BaSiP2O8 (#12), (001) in-plane biaxial strain of -1.6% by r²SCAN (remark: doubtful) → hole eff. mass (directional harmonic avg.) 2.155 m_e
MnK2GeF6 (#148) by MS-B86bl → hole eff. mass (directional harmonic avg.) 0.789 m_e, largest atomic spin magnetic moment 4.594 μ_B
Pb2KRbAs2 (#156) by r2SCAN+SOC → hole eff. mass (directional harmonic avg.) 0.247 m_e
MgScAlTe4 (I-4) by mTASK → hole eff. mass (directional harmonic avg.) 1.152 m_e
C2H6N10O2 (#2) by AK13 (remark: doubtful) → hole eff. mass (directional harmonic avg.) 7.360 m_e
BaHSeI (#186), fixed BaHSI cell by r²SCAN (remark: doubtful) → hole eff. mass (directional harmonic avg.) 1.990 m_e
W2S3Se (#8), biaxially strained by +2.4% in the (100) plane, cell otherwise fixed by r2SCAN+D3(BJ) → hole eff. mass (directional harmonic avg.) 0.634 m_e, E_strain 18.61 meV/atom, mean biaxial stress (tension positive) 6.483 GPa
Sn2CdBaO6 (#155) by TASK (remark: doubtful) → hole eff. mass (directional harmonic avg.) 2.841 m_e
Zn3Cd4MgS8 (#156), +0.8% uniaxial strain parallel to [0001] by PBEsol → hole eff. mass (directional harmonic avg.) 0.463 m_e, E_strain 0.328 meV/atom, tension-positive uniaxial stress 0.691 GPa
Bi2Ge3O9 (#176) by rev-vdW-DF2 → hole eff. mass (directional harmonic avg.) 1.540 m_e
SnCa4GeS6 (#12) by r²SCAN → hole eff. mass (directional harmonic avg.) 0.356 m_e
Ca4MgTe4S (Immm) by r²SCAN → hole eff. mass (directional harmonic avg.) 0.623 m_e
Al2Ga3P2Sb3 (#119) by TASK → hole eff. mass (directional harmonic avg.) 0.192 m_e
vacancy-ordered double perovskite Rb2SeBr6, -1.2% uniaxial strain parallel to [111] by LAK → hole eff. mass (directional harmonic avg.) 1.825 m_e
tetragonal VLaO4 (#141), +2% uniaxial strain parallel to [100] by SOGGA (remark: doubtful) → hole eff. mass (directional harmonic avg.) 1.451 m_e
Ag6AsPO8 (#146), (10-10) in-plane biaxial strain of -1.5% by r²SCAN (remark: doubtful) → hole eff. mass (directional harmonic avg.) 2.025 m_e
MgSnPAs (I212121) by TPSS → hole eff. mass (directional harmonic avg.) 0.225 m_e
Co2Nb2SiGe (#115), -1.2% uniaxial strain parallel to [001] by PBEsol → hole eff. mass (directional harmonic avg.) 0.564 m_e, E_strain 1.913 meV/atom, tension-positive uniaxial stress -3.495 GPa
Zn3CdMg3O7 (#160), (0001) in-plane biaxial strain of -2.4% by PBEsol → hole eff. mass (directional harmonic avg.) 0.581 m_e, E_strain 10.75 meV/atom, mean biaxial stress (tension positive) -5.672 GPa
Rb2GeBr2I2 (#139), (001) in-plane biaxial strain of +1% by r²SCAN → hole eff. mass (directional harmonic avg.) 0.203 m_e, E_strain 0.977 meV/atom, mean biaxial stress (tension positive) 0.420 GPa
Nb3TeI7 (P3m1), +1.6% uniaxial strain along [11-20], other dimensions held by rev-vdW-DF2 (remark: doubtful) → hole eff. mass (directional harmonic avg.) 2.313 m_e
V2MgO5 (#63), -2.4% uniaxial strain parallel to [001] by PBEsol → hole eff. mass (directional harmonic avg.) 3.553 m_e, largest atomic spin magnetic moment 0.982 μ_B, E_strain 2.665 meV/atom, tension-positive uniaxial stress -2.661 GPa
Bi2Sc2Sb2Te9 (#8), P = 4 GPa by rev-vdW-DF2 (remark: doubtful: the gap is so narrow that the bands may be inverted) → hole eff. mass (directional harmonic avg.) 0.159 m_e
MgLa2GeO6 (R-3) by PBEsol (remark: doubtful) → hole eff. mass (directional harmonic avg.) 1.645 m_e
PbGa2BaO6 (#148) by LDA (remark: doubtful) → hole eff. mass (directional harmonic avg.) 2.074 m_e
Al6Si5 (R-3c), at 15 GPa by PBEsol (remark: doubtful: the gap is so narrow that the bands may be inverted) → hole eff. mass (directional harmonic avg.) 0.333 m_e
C16H16N2O4 (P-1) by HISS (remark: doubtful) → hole eff. mass (directional harmonic avg.) 5.004 m_e
Ag2ZnSiO4 (Pc), +1.6% biaxial strain in the (001) plane by r²SCAN (remark: doubtful) → hole eff. mass (directional harmonic avg.) 3.363 m_e
defect chalcopyrite Ga2HgSe4 by r²SCAN → hole eff. mass (directional harmonic avg.) 0.294 m_e
PdRb2H6 (#225) by LDA+SOC (remark: doubtful) → hole eff. mass (directional harmonic avg.) 1.939 m_e
Al2SbAsS6Se2 (#1) by HSE06 (remark: doubtful) → hole eff. mass (directional harmonic avg.) 1.592 m_e
AgCuB2S4 (#82) by PBEsol → hole eff. mass (directional harmonic avg.) 0.742 m_e